{"formula": "Zr2TaC2", "sg": "C2/c", "xc": "PET-OMat-S (machine-learned potential)", "shear modulus (VRH average) [GPa]": 115.5, "VRH Young's modulus [GPa]": 283.1, "Poisson's ratio from the Hill-averaged bulk and shear moduli": 0.225, "isotropic aggregate VP [km/s]": 6.122, "transverse sound velocity vt of the polycrystalline aggregate [km/s]": 3.647, "Debye temperature from elastic constants [K]": 489.4}